Computed values

We ran r2SCAN meta-GGA on TiTaCo6 [P4/mmm] (+1.12% shear strain between [110] and [001]) and found that its N(E) within ~0.2 eV of EF is 0.798 states/eV per atom, its energy difference ΔE with respect to the unstrained lattice is 0.818 meV per atom and its shear stress τ is 2.048 GPa.

When Hf1 S6 Sn1 Sr2 [P4/mmm, no. 123] (2.5 GPa) is calculated with rSCAN (remark: doubtful), the N(E) within ~0.2 eV of EF is 0.059 states/eV per atom.

We ran DFT (PBEsol) on Ag1 Al1 Cu1 [P3m1, no. 156] (3 GPa) and found that its N(E) within ~0.2 eV of EF is 0.301 states/eV per atom and its average Fermi velocity is 9.160 10⁵ m/s.

When As1 Cs2 I6 Li1 [P4/mmm, no. 123] (biaxial ε∥ = +1%, (001) plane) is calculated with DFT (PBEsol), the N(E) within ~0.2 eV of EF is 0.368 states/eV per atom, the energy difference ΔE with respect to the unstrained lattice is 0.933 meV per atom and the direction-averaged in-plane stress σip (positive for tension) is 0.407 GPa.

When Ga1 Li2 Rh1 [F4̄3m, no. 216] is calculated with DFT (PBE), the N(E) within ~0.2 eV of EF is 0.342 states/eV per atom, the average Fermi velocity is 7.607 10⁵ m/s, the direction-averaged Drude plasma frequency is 6.333 eV and the (ρλ)_avg over directions is 9.849 10⁻¹⁶ Ω m².

We ran TPSS on Co6 Ni1 Ru1 [Pm, no. 6] and found that its N(E) within ~0.2 eV of EF is 1.191 states/eV per atom, its spin polarisation of the electronic states near the Fermi level is -48.78 % and its maximum local spin moment is 1.713 μB.

When Al2 Mo3 Nb3 [R32, no. 155] (biaxial ε∥ = +1%, (0001) plane) is calculated with revPBE, the N(E) within ~0.2 eV of EF is 0.983 states/eV per atom, the energy difference ΔE with respect to the unstrained lattice is 2.658 meV per atom and the direction-averaged in-plane stress σip (positive for tension) is 2.682 GPa.

When Co2 Si1 [P6₃/mmc, no. 194] is calculated with DFT (PBE), the N(E) within ~0.2 eV of EF is 0.852 states/eV per atom.

We ran BLYP on NiAuCo2In2 [P3m1] and found that its N(E) within ~0.2 eV of EF is 0.868 states/eV per atom, its spin polarisation of the electronic states near the Fermi level is -43.39 % and its maximum local spin moment is 1.056 μB.

We ran PBE+D3 on Ba3 N1 [P6₃/mcm, no. 193] (+1% uniaxial strain parallel to [0001]) and found that its N(E) within ~0.2 eV of EF is 0.718 states/eV per atom, its energy difference ΔE with respect to the unstrained lattice is 0.779 meV per atom and its axial stress under uniaxial loading (tensile positive) is 0.510 GPa.

When As4 Cs4 Ga1 V1 [I222, no. 23] (biaxial ε∥ = -2.4%, (010) plane) is calculated with DFT (PBEsol), the N(E) within ~0.2 eV of EF is 0.174 states/eV per atom, the maximum local spin moment is 0.007 μB, the energy difference ΔE with respect to the unstrained lattice is 4.971 meV per atom and the direction-averaged in-plane stress σip (positive for tension) is -0.966 GPa.

We ran SCAN on LiAg3 [I4/mmm] and found that its N(E) within ~0.2 eV of EF is 0.277 states/eV per atom and its average Fermi velocity is 11.28 10⁵ m/s.

When C2 Ta1 Zr1 [R3̄m, no. 166] (under +1.5% shear between [11̄00] and [0001]) is calculated with DFT (PBEsol), the N(E) within ~0.2 eV of EF is 0.275 states/eV per atom and the average Fermi velocity is 7.424 10⁵ m/s.

We ran DFT (PBE) on Cd1 Cr1 Te2 [R3m, no. 160] and found that its N(E) within ~0.2 eV of EF is 0.530 states/eV per atom, its average Fermi velocity is 3.317 10⁵ m/s, its spin polarisation of the electronic states near the Fermi level is 100 % and its maximum local spin moment is 3.682 μB.

When CuAl2 [I4/mmm] (-1.2% biaxial strain in the (001) plane) is calculated with DFT (PBEsol), the N(E) within ~0.2 eV of EF is 0.342 states/eV per atom, the average Fermi velocity is 11.56 10⁵ m/s, the energy difference ΔE with respect to the unstrained lattice is 2.691 meV per atom and the direction-averaged in-plane stress σip (positive for tension) is -2.625 GPa.

When ordered In₀.₇₅Ga₀.₂₅Sb [R3m, no. 160] is calculated with WC, the N(E) within ~0.2 eV of EF is 0.042 states/eV per atom.

We ran DFT (PBEsol) on P2 W1 [C2/m, no. 12] (-1.6% uniaxial strain parallel to [010]) and found that its N(E) within ~0.2 eV of EF is 0.260 states/eV per atom, its energy difference ΔE with respect to the unstrained lattice is 3.550 meV per atom and its axial stress under uniaxial loading (tensile positive) is -4.816 GPa.

When Sr2Pd4As2SbP [P4mm] (+2.4% biaxial strain in the (100) plane, other dimensions held) is calculated with r2SCAN meta-GGA, the N(E) within ~0.2 eV of EF is 0.436 states/eV per atom, the energy difference ΔE with respect to the unstrained lattice is 13.88 meV per atom and the direction-averaged in-plane stress σip (positive for tension) is 4.379 GPa.

When TiAl [R-3m] is calculated with DFT (PBE), the N(E) within ~0.2 eV of EF is 1.085 states/eV per atom.

We ran DFT (PBEsol) on Hf1 Se1 [P6̄m2, no. 187] and found that its N(E) within ~0.2 eV of EF is 0.096 states/eV per atom.

We ran DFT (PBE) on Mo3 N4 Zr1 [Cmmm, no. 65] and found that its N(E) within ~0.2 eV of EF is 0.650 states/eV per atom.

When C1 Pb1 Si1 Sn1 [R3m, no. 160] is calculated with rev-vdW-DF2, the N(E) within ~0.2 eV of EF is 0.322 states/eV per atom.

When CdI2-type FeBr2 [P-3m1] (+0.5% uniaxial strain along [11-20]) is calculated with rev-vdW-DF2, the N(E) within ~0.2 eV of EF is 0.950 states/eV per atom, the average Fermi velocity is 1.217 10⁵ m/s, the spin polarisation of the electronic states near the Fermi level is -100 %, the maximum local spin moment is 3.452 μB, the energy difference ΔE with respect to the unstrained lattice is 0.105 meV per atom and the axial stress under uniaxial loading (tensile positive) is 0.280 GPa. In the lab, unstrained FeBr2 (hexagonal, P-3m1) shows an ordered moment of 4.4 μB (for Fe, neutron diffraction).

When Ga4 Mo1 [Immm, no. 71] (2 GPa) is calculated with AM05 (remark: doubtful), the N(E) within ~0.2 eV of EF is 0.237 states/eV per atom.

We ran WC on a free-standing 2D crystal of Mo1 S4 Sn1 and found that its N(E) within ~0.2 eV of EF is 0.390 states/eV per atom.

When I1 N1 V1 [Cmmm, no. 65] (6 GPa) is calculated with DFT (PBE), the N(E) within ~0.2 eV of EF is 0.661 states/eV per atom, the spin polarisation of the electronic states near the Fermi level is 37.79 % and the maximum local spin moment is 0.851 μB.

When C2 Ta1 V1 [P6̄m2, no. 187] is calculated with DFT-LDA, the N(E) within ~0.2 eV of EF is 0.482 states/eV per atom and the average Fermi velocity is 3.826 10⁵ m/s.

When Ca1 H6 Hf1 [R3̄m, no. 166] is calculated with DFT (PBEsol), the N(E) within ~0.2 eV of EF is 0.053 states/eV per atom.

We ran DFT (PBE) on Cd1 Zr1 [P4/nmm, no. 129] (in the ZrAg lattice) and found that its N(E) within ~0.2 eV of EF is 0.893 states/eV per atom and its average Fermi velocity is 3.251 10⁵ m/s.

We ran RPBE on Ir1 Ru1 [P6̄m2, no. 187] (-3% biaxial strain in (0001), no Poisson relaxation) and found that its N(E) within ~0.2 eV of EF is 0.831 states/eV per atom and its average Fermi velocity is 6.033 10⁵ m/s.

We ran DFT (PBEsol) on MoN [P63/mmc] and found that its N(E) within ~0.2 eV of EF is 0.383 states/eV per atom.

When Re1 S1 Te1 [P3̄m1, no. 164] (in the WSTe lattice) is calculated with DFT-LDA, the N(E) within ~0.2 eV of EF is 0.679 states/eV per atom.